DFT results

Q: What does r2SCAN give for Tl2Mg12Cd4InAlSe18 (space group Pm)?
A: The volume is 27.3 Å³ per atom.

Task: estimate the r2SCAN+rVV10 result for rhombohedral Sn₇Ge₂₄MoSbTe₃₁ (space group R3m, No. 160).
Answer: volume 28.2 Å³ per atom

Q: What does r2SCAN give for HfRu8Si7 (space group R-3m)?
A: The shear modulus is 112 GPa and the Young's modulus is 295 GPa.

Q: What does HSEsol give for triclinic Mg₁₆Cd₇Sb₂Te₂₃ (space group P1, No. 1)?
A: The energy of formation is -0.78 eV per atom.

Task: estimate the r2SCAN result for orthorhombic ordered RhGe₀.₅Si₀.₅ (space group Pmc2₁, No. 26).
Answer: energy of formation -0.68 eV per atom

Q: What does r2SCAN give for a dilute Cu impurity in monoclinic Zr₂WC₃ (space group C2/m, No. 12)?
A: The heat of solution of Cu is 2.23 eV, the heat of solution of Cu at saturation is 2.23 eV, the change of volume by one atom of Cu is 9.2 Å³ and the excess of the heat at saturation over that from the element is 0.00 eV.

Q: What does G₀W₀@r2SCAN give for Sr2Si3O8 (space group P21)?
A: The theoretical excess of the least direct gap over the band gap by G0W0, before the exciton is 0.15 eV.

Task: estimate the r2SCAN result for orthorhombic ZnPt₂Ru₃O₁₂ (space group Cmmm, No. 65).
Answer: net moment 0.11 μB per atom

Task: estimate the r2SCAN result for the (001) surface of orthorhombic NaHf₂Ta₄Bi₂ (space group Pmmm, No. 47).
Answer: work function 2.74 eV

Q: What does r2SCAN give for orthorhombic zinc germanium diphosphide (ZnGeP₂) (space group Pna2₁, No. 33)?
A: The energy of formation is -0.28 eV per atom.
Measurements on ZnGeP2 (I-42d) find a formation enthalpy of -96.7 kJ/mol.

Task: estimate the r2SCAN result for the (10-13) surface of HfTi2N3 (space group P63/mmc).
Answer: adsorption energy of H by r2SCAN -1.29 eV

Task: estimate the r2SCAN result for monoclinic Cs₂₀Li₂Cu₈GeNb₈MoTe₄₀ (space group C2, No. 5).
Answer: net moment 0.00 μB per atom

Q: What does r2SCAN give for rhombohedral LiTiW₃Si₈N₁₆ (space group R3m, No. 160)?
A: The shear modulus is 64 GPa and the Young's modulus is 163 GPa.

Q: What does r2SCAN give for PbSb2O6 (space group P-31m)?
A: The theoretical least direct gap is 3.00 eV.

Q: What does r2SCAN+rVV10 give for CuBC4N4 (space group P-43m)?
A: The energy of formation is 0.22 eV per atom.

Q: What does r2SCAN give for LaSc18Hf5N24 (space group I4/mmm)?
A: The density is 6.44 g/cm³, the energy above competing phases is 47 meV/atom, the cohesive energy is 6.76 eV/atom and the states at Fermi level is 0.13 per eV per atom.

Task: estimate the r2SCAN+rVV10 result for trigonal EuHgSn₂P₂ (space group P3̄m1, No. 164).
Answer: energy of formation -0.50 eV per atom

Task: estimate the r2SCAN+rVV10 result for orthorhombic Sc₂InTe₄ (space group Cmcm, No. 63).
Answer: net moment 0.00 μB per atom

Q: What does r2SCAN+U give for Sr5Ni8Co10O36 (space group P-1)?
A: The density is 4.85 g/cm³ and the energy above competing phases is 23 meV/atom.

Task: estimate the HSE06 result for rhombohedral Hg₃Si₄O₈ (space group R3̄m, No. 166).
Answer: volume 22.8 Å³ per atom

Task: estimate the r2SCANh result for Li7Au2Ta15O44 (space group P1).
Answer: energy of formation -2.75 eV per atom

Task: estimate the r2SCAN+rVV10 result for orthorhombic LaOs₂Si (space group Cmcm, No. 63).
Answer: net moment 0.00 μB per atom

Task: estimate the r2SCAN result for hexagonal ThCoAlH₂ (space group P6₃/mmc, No. 194).
Answer: energy of formation -0.44 eV per atom

Task: estimate the r2SCAN+rVV10 result for rhombohedral Sr₂Mg₂As₂S (space group R3̄m, No. 166).
Answer: theoretical band gap 1.78 eV

Q: What does r2SCAN give for orthorhombic Nb₁₁ReSi₂₄ (space group C222, No. 21)?
A: The bulk modulus is 189 GPa.

Task: estimate the HSE06 result for tetragonal Rb₂CuSbSe₄ (space group I4̄, No. 82).
Answer: theoretical band gap 1.52 eV

Task: estimate the r2SCAN result for trigonal CsGa₃Th₃Te₃ (space group P3̄1m, No. 162).
Answer: bulk modulus 38 GPa

Q: What does r2SCAN give for KCoB3O6 (space group C2221)?
A: The net moment is 0.00 μB per atom.

Task: estimate the r2SCAN+U, scaled to measurement result for tetragonal CaZr(AsO₄)(PO₄) (space group I4̄m2, No. 119).
Answer: energy of Mn²⁺'s emission from r2SCAN+U 2.54 eV

Q: What does PBEsol give for cubic Lu₃Ru₄Ge₁₃ (space group Pm3̄n, No. 223)?
A: The net moment is 0.00 μB per atom.

Q: What does r2SCAN give for Pt3AsTe2 (space group Cmcm)?
A: The volume is 21.1 Å³ per atom.

Task: estimate the r2SCAN result for CoRh2Zn (space group P4/mmm).
Answer: energy of formation -0.21 eV per atom